Calculated properties

Q: What does r²SCAN give for TiCu2As2 (P-3m1)?
A: The net magnetic moment is 0.00 μB/atom.

Task: estimate the r²SCAN result for TiMnIrAl (I-4m2).
Answer: shear modulus 69 GPa and Young's modulus 181 GPa

Q: What does r²SCAN+rVV10 give for the (203) surface of Li2ZnSe2 (P42/nmc)?
A: The surface energy is 0.42 J/m2.

Q: What does r²SCAN give for Ta4C3As2 (P-3m1)?
A: The formation energy is -0.53 eV/atom.

Q: What does r²SCAN give for a (12-30)-oriented surface of beta-Si3N4 (P6_3/m)?
A: The surface energy is 2.44 J/m2.
In experiments on Si3N4 (phase not stated), the mean surface energy is 1.8 J/m² (clean powder surface).

Task: estimate the r²SCAN result for ZnIn2GeN4 (Pc).
Answer: volume 13.3 Å³/atom

Task: estimate the r²SCAN result for WNi5Cu3 (Pmm2).
Answer: density 10.92 g/cm³, energy above competing phases 39 meV/atom, cohesive energy 4.76 eV/atom and states at Fermi level 0.55 per eV per atom

Task: estimate the HSE result for Lu15BiO24 (R-3).
Answer: computed least direct gap 4.37 eV and computed band gap with spin-orbit coupling 3.96 eV